Computed values

monoclinic Nb2Al3(110) surface (C2/m), 9.7 Å film by optB86b-vdW -> work function φ 3.85 eV
K3OBr (P4/mbm), (100) surface, 7.3 Å film by HISS -> calculated VBM–CBM gap 2.49 eV
tetragonal BeSiSb2 (I-42d), point defect Ge_Si, 25% Ge by hybrid DFT (HSE06) -> lattice parameter along the a axis 5.810 Å, unit cell dimension c 11.63 Å, average of the 4 shortest interatomic distances from the doping site 2.634 Å, ΔV/V (per-atom volumes) 0.820 %
CaV2Ga4 (I4/mmm), (101) surface, 12.1 Å film by DFT (r2SCAN) -> specific surface energy 1.51 J/m^2
monoclinic Ba2CN2I2(010) surface (C2/m), 9.5 Å film by DFT (r2SCAN) -> specific surface energy 0.27 J/m^2
VNi (P4/mmm), (110) surface, 7.0 Å film by hybrid DFT (HSE06) -> work function φ 4.31 eV
ScAl3Se4Te2 (C2) by DFT (r2SCAN) -> atomic volume 24.8 Å³ per atom
tetragonal PtCu2Al (I-4m2), point defect Si_Al, 1 in 8 by PET-OMat-S (machine-learned potential) -> substitution energy 0.83 eV
MgZnC2N4 (I212121) by DFT (PBEsol) -> atomic volume 13.5 Å³ per atom
CoCu2 (P2/m), (001) surface, 12.3 Å film by hybrid DFT (HSE06) -> magnetic moment per atom 0.66 μB/atom
Ir4Cu3O12 (Im-3), Rh substituting for Ir, 1 in 8 by HSE12s (remark: doubtful: the cell isn't fully relaxed) -> N(E) within ~0.4 eV of EF 0.081 states/eV per atom, DOS spin polarization near EF -99.93 %, total magnetic moment per cell 18 μ_B, largest on-site spin moment 0.921 μ_B
hexagonal LaIrAl(10-10) surface (P-62m), 6.1 Å film by DFT (r2SCAN) -> N(E) within ~0.2 eV of EF 0.523 states/eV per atom